In2AlNSb2 [I-4m2]; PBEsol; formation energy per atom 0.16 eV/atom
NbPtGa [F4̄3m, #216]; SCAN; formation energy per atom -0.94 eV/atom
HfZr2Ti3Al6 [C2/m]; WC (remark: doubtful: it includes the strain energy of another functional's geometry); formation energy per atom -0.41 eV/atom
Ag₂CdGeSe₂Te₂ [Fmm2, #42]; MACE-MPA-0 (machine-learned potential); formation energy per atom -0.26 eV/atom
Sn₄S₆TeSe [Cm, #8]; LDA; formation energy per atom -0.39 eV/atom
Li₃IrO₄ [Cmmm, #65]; LAK (remark: not the ground state; doubtful: it includes the strain energy of another functional's geometry); formation energy per atom -1.75 eV/atom
YZrTe [P4/nmm, #129]; PBEsol; formation energy per atom -0.93 eV/atom
W₃VC₄ [Amm2, #38]; r2SCAN; formation energy per atom -0.22 eV/atom